First-principles data

Ag2F6Tc (P42/mnm) was studied in DFT (r2SCAN), where its Js equals 0.24 T.
Ag2CuPuO6 (C2/m) was studied in DFT (r2SCAN), where its net magnetic moment μ equals 0.10 Bohr magnetons per atom.